Simulation summary

At the hybrid DFT (HSE06) level, α-cristobalite SiO2 shows a calculated band gap of 7.42 eV. In experiments on SiO2 (amorphous), the band gap is 8.9 eV (approximate).
At the DFT (PBE) level, Rh3Ir (Pmm2) (remark: doubtful) shows a density of states within about 0.4 eV of the Fermi energy of 1.599 states/eV per atom.
At the DFT (PBE) level, FeCo8Se6S2 (I4/mmm, no. 139) (remark: doubtful: it includes the strain energy of another functional's geometry) shows an alloy formation enthalpy from the Fm-3m parent compounds FeCo8S8 and FeCo8Se8 of 10.74 meV per atom.
According to DFT (PBE), TiGaO3 (R3c, no. 161) has a volume per atom of 10.6 Å^3/atom.
According to DFT (PBE), Cd5HgS3Te2Se (Pm, no. 6) has a formation energy per atom of -0.47 eV atom⁻¹.
At the PBE+D3 level, neutral lithium in an interstitial position in wurtzite SiC (C-rich chemical potentials, 36 atoms per supercell, biaxial ε∥ = +1.5% in (0001)) (remark: doubtful: it includes the strain energy of another functional's geometry) shows an energy of formation of 2.99 eV.
At the DFT (PBEsol) level, substitutional oxygen on the nitrogen site (site 2 of 2) in Zr2NbCN2 (Imm2, no. 44) (1 of 10 replaced) (remark: doubtful: it relaxed to a cell whose proportions differ from the given one's by over 8%) shows a substitution energy of -1.46 eV.
At the DFT (PBEsol) level, C14 HfAl2 (P63/mmc) shows a density of states within about 0.4 eV of the Fermi energy of 0.362 states/eV per atom.
According to PBE+D3(BJ), a neutral molybdenum vacancy defect (next to 2 S and 4 Se) in MoSSe (Cm, no. 8) (24-atom simulation cell, with respect to the elemental phases) has an energy of formation of 5.36 eV.
According to r²SCAN+SOC, substitutional sodium on the zirconium site (site 3 of 3) in Hf3Zr2Sn (Pmm2, no. 25) (1 of 8 replaced) has a density of states within about 0.4 eV of the Fermi energy of 0.848 states/eV per atom.
At the DFT (PBE) level, rock-salt TlI (001) (thickness t = 7.1 Å) shows a surface energy per unit area of 0.05 J/m^2.
According to DFT (PBEsol), B1 RbH (110) (thickness t = 12.6 Å) has a vertical distance between the film's topmost and bottommost nuclei of 10.30 Å and a min. internuclear distance of 2.822 Å.